amorphous In-Zn oxide (In:Zn = 1:3), O atom (bonded to 4 Zn; 3.45 Å from the defect) at an O vacancy (charge 0; the missing O was bonded to 4 Zn; nearest metals Zn at 1.5 Å, Zn at 1.9 Å, Zn at 2.2 Å, Zn at 2.3 Å and Zn at 3.3 Å)
functional: HSE06 on r²SCAN geometries
remark: such values missed their lab check; a learned potential made the glass; includes a lasting rearrangement of the glass
¹⁷O QCC (C_Q): 2.10 MHz

a-In-Zn-O (cation ratio In:Zn = 2:1), O atom (bonded to 3 In and 1 Zn at 1.99 to 2.17 Å), defect-free, melt-quenched sample 1
functional: HSE06 on r²SCAN geometries
remark: such values missed their lab check; a learned potential made the glass
¹⁷O QCC (C_Q): 1.40 MHz

a-In–Ga–Zn–O with cation ratio In:Ga:Zn = 2:1:2, O atom (bonded to 3 In and 1 Ga; 3.45 Å from the defect) at an O vacancy (charge 0; the missing O was bonded to 1 In, 1 Ga and 2 Zn; nearest metals Zn at 1.5 Å, Ga at 1.7 Å, In at 1.9 Å, Zn at 2.6 Å and Zn at 3.6 Å)
functional: r²SCAN
remark: such values missed their lab check; a learned potential made the glass
¹⁷O QCC (C_Q): 2.21 MHz
EFG asymmetry parameter η: 0.66

a-In-Ga-O (cation ratio In:Ga = 3:1), O atom (bonded to 1 In and 2 Ga at 1.85 to 2.20 Å), defect-free, melt-quenched sample 3
functional: LAK on r²SCAN geometries
remark: such values missed their lab check; a learned potential made the glass
¹⁷O QCC (C_Q): 4.22 MHz